First-principles data

Crystal; Case; Theory; Remark; Result
In-Zn-O in the amorphous phase (In:Zn at. ratio 2:1); "O atom (bonded to 4 In; 3.85 Å from the defect) at interstitial H (charge -1; as a hydroxyl; nearest metals In at 2.4 Å, In at 2.7 Å, In at 2.7 Å, In at 3.3 Å and In at 3.4 Å)"; r2SCAN; "such values missed their lab check; a learned potential made the glass; it may ionize in a larger cell; metals trap two of the electrons, and in HSE06 such forms are almost never as stable as charge +1"; "C_Q(¹⁷O) 3.05 MHz; EFG tensor asymmetry 0.45"
hydroxylated α-cristobalite SiO₂(101) (single silanols, 4.9 OH/nm²); reaction OH* + EtOH → OEt* + H2O (surface group's replacement), simulation cell of area 1.63 nm²; RPBE//r²SCAN+rVV10; not checked against measurements; "energy change on reactant adsorption (adsorbed minus separated) -0.37 eV; reaction energy after byproduct desorption, relative to the separated reactants 0.14 eV; E(separated products) − E(separated reactants) at the best site found 0.06 eV; energy of reaction with all products still adsorbed, relative to the isolated reactants -0.23 eV; energy required to desorb the gaseous product 0.37 eV"
indium(III) phosphide; substitutional As impurity at the In site, M_tot = 0 μ_B at q = +2, M_tot = 1 μ_B at q = +1; HSE06; "from an extrapolated curve; such barriers missed their lab check, and real ones can be far lower"; height of the crossing point above the initial-state minimum in the configuration coordinate diagram, electron capture at q = +2 0.22 eV
ionizing electron–Pt(C₂H₄)(CO)₂ collision in the gas phase that yields the Pt(CO)₂ cation, a neutral C₂H₄ fragment and 2 free electrons; -; CCSD(T)//ωB97X-D3(BJ); not checked against measurements; Eth (thermochemical, 0 K) 10.10 eV
gallium(III) nitride; pair made of a substitutional Al impurity at the Ga site and a substitutional F impurity at the N site, Q = +1, S = 1/2, point group ~Cs; r²SCAN on HSE06 geometries; this charge is never the stable one; "net unpaired spin on all aluminum atoms combined 0.00 electrons; net unpaired spin on all fluorine atoms combined 0.13 electrons; net unpaired spin on all gallium atoms combined 0.50 electrons; net unpaired spin on all nitrogen atoms combined 0.37 electrons"
an extra W atom in amorphous SiOₓ with x = 1.5; charge 0, mean over cells' lowest sites; DD-PBE0 on r²SCAN geometries; "not checked against measurements; the glass is a bond-switching model"; solution energy relative to an isolated W atom -2.80 eV
In-Ga-O in the amorphous phase (In:Ga at. ratio 2:1); "O atom (bonded to 4 In; 3.49 Å from the defect) at interstitial H (charge +1; as a hydroxyl; nearest metals In at 2.6 Å, In at 2.6 Å, In at 2.8 Å, Ga at 2.8 Å and Ga at 3.0 Å)"; LAK on r²SCAN geometries; "such values missed their lab check; a learned potential made the glass; the sign means little, as η is near 1"; C_Q(¹⁷O) -1.81 MHz
4H-silicon carbide; pair made of a Si-on-C antisite and F in an interstitial position, at the k site of C, total magnetic moment 0 μ_B for q = +3 and 1 μ_B for q = +2; r²SCAN + one-dimensional multiphonon theory with HSE06 coupling; "one charge is never the lowest (negative U); the carrier changes its orbital on the way; the repulsion is overstated; such values missed their lab check badly, and real capture can be far faster"; hole capture cross section by direct multiphonon emission at 300 K for the defect in charge state +2 1.2e-22 cm²
the reaction Al(hfac)* → Al* + hfac* on Al-terminated θ-CuAl2(001) precovered with 8.2 F per nm²; 1.83 nm² cell, hfac: hexafluoroacetylacetonate; r²SCAN+rVV10//rev-vdW-DF2; "the same calculation in rev-vdW-DF2 missed its lab check on clean surfaces' barriers; the surface itself rearranges; the barrier may be too high, as the path starts above the reactants' lowest state; the layer rearranges into a higher form than its reference, and a lower one may exist; may include a further rebuilding of the surface"; activation barrier relative to the adsorbed reactant 1.61 eV
HfO₂(1̄11) (monoclinic, chlorinated surface, 9.2 Cl/nm²); reaction Hf(OiPr)3* + Cl* + iPrOH(g) → Hf(OiPr)4* + HCl(g) at a top Hf atom (originally bonded to 4 O and 3 Cl), cell area 1.31 nm²; HSE06-D3(BJ)//r²SCAN+rVV10; "not checked against measurements; a state may be metastable; includes the strain of a crowded layer; may include a rearrangement of the surface"; ΔE of ligand uptake 0.80 eV
RuCl₂(CO)₃ adsorbate on the aluminum-terminated (100) face of RuAl already covered by 14.9 additional aluminum atoms per square nanometer; A = 1.07 nm²; RPBE//rev-vdW-DF2; "the same calculation in rev-vdW-DF2 missed its lab check on clean surfaces; it may split as it lands; the layer is metastable"; chemisorption or physisorption energy (negative if bound) -1.86 eV
a (111) superlattice of perovskite CaTiO3 and CaZrO3; 3 and 1 cation planes in turn, stress-free, space group P21/c; LDA; not checked against measurements; calculated bandgap energy 2.66 eV